Computed values

With GGA-PBEsol, we obtain for the band of the Si-O stretch of OH bonded to Si (one mode per cell) at the reacting site after the step O-H* + HfCl4 → O-HfCl3* + HCl on (101)-oriented α-cristobalite SiO$_{2}$ with 2.4 O–TMS and 2.4 OH surface groups per 100 Å² (1.6 nm² supercell) (remark: such values missed their lab check in r2SCAN+rVV10; one of several forms of this termination; the product may have lower forms) a ν̃_harm of 945 cm^-1.
With GGA-PBEsol, we obtain for the band of the Hf-O stretch of O bonded to Hf and three La (mixed with the La-O stretch of O bonded to Hf and three La; one mode per cell) at the reacting site before the step O-HfCl3* + H2O → O-HfCl2(OH)* + HCl (earlier: HfCl4 binds at O-H and loses Cl as HCl) on hexagonal La$_{2}$O$_{3}$(0001) hydroxylated to 10.0 OH groups per nm² (1.2 nm² supercell) (remark: such values missed their lab check in r2SCAN+rVV10; one of several forms of this termination) a ν̃_harm of 637 cm^-1.
Calculations on the band of the rock of NH2 bonded to Si (mixed with the Si-N stretch of NH bonded to Hf and Si; the lower in wavenumber of 2 such; one mode per cell) at the reacting site after the step N-H* + HfCp(NMe2)3 → N-Hf(C5H5)(NMe2)2* + HNMe2 on β-Si$_{3}$N$_{4}$(0001) with surface densities of 6.0 nm⁻² for NH$_{2}$ and 6.0 nm⁻² for NH (1.5 nm² supercell) with GGA-PBEsol (remark: such values missed their lab check in r2SCAN+rVV10; the product may have lower forms) yield a ν̃_harm of 862 cm^-1.